DFT results

YRuGe (space group Pnma, #62) | r²SCAN | volume: 18.6 Å³ per atom
brownmillerite Sr2In2O5 | HSE06 | calculated band gap: 2.30 eV
Ca2YH7 (space group I4/mmm, #139) | r2SCANh | calculated least direct gap: 2.46 eV | density: 2.65 g/cm³
Ta2Fe3P (space group P63/mmc) | r²SCAN | formation energy: -0.38 eV per atom
Mg3Fe9Cr4O24 (space group P1) | r²SCAN | density: 4.92 g/cm³ | energy above competing phases: 62 meV/atom | cohesive energy: 5.23 eV/atom | states at Fermi level: 0.23 per eV per atom
BeHCl (space group C222_1, #20) | r2SCAN+rVV10 | density: 1.88 g/cm³ | energy above competing phases: 30 meV/atom | cohesive energy: 3.38 eV/atom
La2ScAlO6 (space group Fm-3m, #225) | PBE | formation energy: -3.31 eV per atom
Ti2RuO6 (space group P4_2/mnm, #136) | r2SCAN+U | formation energy: -2.58 eV per atom
PdSiBr7 (space group P-1) | r2SCAN+rVV10 | net magnetic moment: 0.00 μB per atom
Ba2PI (space group R-3m) | DD-RSH-CAM with spin-orbit coupling | calculated excess of the least direct gap over the band gap by DD-RSH-CAM: 0.00 eV
KMn3AsTe2 (space group Immm, #71) | r²SCAN | density: 4.34 g/cm³ | cohesive energy: 3.28 eV/atom
Ce8Re13B12 (space group R-3m) | r²SCAN | volume: 14.3 Å³ per atom
Ni2TiTcO6 (space group R-3) | r2SCAN+rVV10 | volume: 10.1 Å³ per atom
KAlSiO4 (space group R-3m) | r2SCAN+rVV10 | net magnetic moment: 0.00 μB per atom
InOsO4 (space group P2_1/c, #14) | r²SCAN | formation energy: -1.41 eV per atom
LiCaC2N (space group Cm, #8), non-spin-polarized | r²SCAN | formation energy: -0.55 eV per atom